Simulation summary

GFN1-xTB (tight binding) run on Ga₄SbAs₂P [P4̄2m, #111] (remark: without LO-TO splitting) finished: maximum zone-center phonon frequency (no LO-TO splitting) = 281 cm-1
SCAN run on BaCaZr2O6 [P4/mmm], on the lattice of BaSrZr2O6 finished: computed band gap Eg = 3.76 eV